VBrCl2 in P-1; r²SCAN+U; formation energy: -1.35 eV atom⁻¹